compound, system, theory, remark, result
"InGaZnO4 (amorphous, quench rate = 270 K/ps)", "In atom (bonded to 5 O; to 6 O without the defect; 2.97 Å from the defect) at an O vacancy (charge +2; the missing O was bonded to 2 In, 1 Ga and 1 Zn; nearest metals In at 2.3 Å, Zn at 2.5 Å, In at 3.0 Å, Ga at 3.3 Å and Ga at 3.4 Å)", LAK on r²SCAN geometries, "such values missed their lab check, which had only other elements; a learned potential made the glass; includes a lasting rearrangement of the glass", quadrupole coupling C_Q of ¹¹⁵In -133 MHz
amorphous indium zinc oxide with an atomic In:Zn ratio of 2:1, "Zn atom (bonded to 4 O at 1.91 to 2.15 Å), defect-free, quenched sample 1", HSE06 on r²SCAN geometries, such values missed their lab check; a learned potential made the glass, quadrupole coupling C_Q of ⁶⁷Zn 25.7 MHz
amorphous phase of In-Ga-Zn-O with 1:1:4 cation stoichiometry, "O atom (bonded to 1 In, 1 Ga and 1 Zn at 1.82 to 2.08 Å), defect-free, quenched sample 4", HSE06 on r²SCAN geometries, such values missed their lab check; a learned potential made the glass, quadrupole coupling C_Q of ¹⁷O 5.33 MHz
amorphous phase of In-Ga-Zn-O with 2:1:2 cation stoichiometry, "O atom (bonded to 1 In, 1 Ga and 2 Zn at 1.83 to 2.25 Å), defect-free, quenched sample 3", r²SCAN with semicore states, such values missed their lab check; a learned potential made the glass, quadrupole coupling C_Q of ¹⁷O -2.52 MHz
aluminum nitride AlN, "pair made of interstitial N and a H interstitial defect, charge -1, spin 1/2, about Cs symmetry, nucleus: Al with 4 N at 1.76 to 1.92 Å, 1.76 Å from the atom with the most spin", DFT-HSE06, "this charge is never the stable one; the sign means little, as η is near 1", quadrupole coupling eQVzz/h of ²⁷Al 9.57 MHz; field-gradient asymmetry η 1
an O vacancy near the interface of Al2O3 on GaN(0001), "1.1 Å into the amorphous Al2O3 from interface 2, the N face, (000-1), of GaN against Al2O3, total charge +1, reaction: H in the O vacancy → the vacancy + H on a nearby anion", HISS + transition-state theory with a kT/h prefactor, one path at one site in one model; not checked against measurements, log10 of the zero-point-corrected forward rate per second (at 125 °C) -16.6; log10 of the zero-point-corrected forward rate per second (at 400 °C) -4.3; log10 of the zero-point-corrected reverse rate per second (at 125 °C) 1.3; log10 of the zero-point-corrected reverse rate per second (at 400 °C) 6.3
amorphous phase of In-Ga-Zn-O with 1:1:2 cation stoichiometry, "Ga atom (bonded to 4 O at 1.80 to 1.89 Å), defect-free, quenched sample 2", HSE06 on r²SCAN geometries, such values missed their lab check; a learned potential made the glass, quadrupole coupling C_Q of ⁷¹Ga -14.8 MHz
Me3Al adsorbed on Ge(100)-(2×1) terminated by one Cl on each dimer atom, "coverage 0.78 per nm², intact", RPBE-D3//r²SCAN+rVV10, "not checked against measurements; at best metastable, as a reacted form is lower in r2SCAN+rVV10", adsorption energy (against half a free Al2Me6 molecule) 0.10 eV